DFT results

Within CCSD(T)//ωB97X-D3(BJ), the gas-phase dissociation ZrF(NMe2) → Zr(NMe2) + F (remark: not checked against measurements; a ground state's spin is unsure) is found to have a D_0 of 6.55 eV.
the Mg(OH) + Cl channel of gas-phase MgCl(OH) dissociation was studied in ωB97M-V//ωB97X-D3(BJ) (remark: not checked against measurements), where its D_0 equals 4.87 eV.